{"formula": "a 2-atom Pd cluster on θ-TaN(0001), with a full layer of NH in the places of the next N", "case": "lowest flat-lying form", "xc": "GGA-PBEsol", "remark": "the flat form may be barely stable, or a saddle; an idealized termination; the flat form isn't level", "shortest Pd-Pd bond length in the cluster [Å]": 2.52, "d_min to surface H [Å]": 1.78, "net Bader charge of the cluster [e]": -0.14, "Hirshfeld-partitioned net spin moment on the supported cluster [Bohr magnetons]": 0.0, "E_adh (vs. isolated cluster at its as-adsorbed geometry, positive if bound) [eV]": 1.95}
{"formula": "a 5-atom Pd cluster on Al(111)", "case": "lowest flat-lying form", "xc": "r2SCAN+rVV10", "shortest Pd-Pd bond length in the cluster [Å]": 2.84, "d_min to surface Al [Å]": 2.39, "Hirshfeld-partitioned net spin moment on the supported cluster [Bohr magnetons]": 0.0, "E_adh (vs. isolated cluster at its as-adsorbed geometry, positive if bound) [eV]": 16.69}
{"formula": "supported palladium cluster of 5 atoms on uncovered CoSi2(111) (Si-Co-Si trilayer-terminated)", "case": "most favorable lying-down configuration", "xc": "r2SCAN+rVV10", "shortest Pd-Pd bond length in the cluster [Å]": 2.77, "d_min to surface Si [Å]": 2.35, "net Bader charge of the cluster [e]": -2.12, "Hirshfeld-partitioned net spin moment on the supported cluster [Bohr magnetons]": 0.0, "E_adh (vs. isolated cluster at its as-adsorbed geometry, positive if bound) [eV]": 19.84}